First-principles data

According to HSE, ordered Mg0.5Zn0.5S0.75Te0.25 in R3m has a computed minimum direct energy gap of 1.290 eV.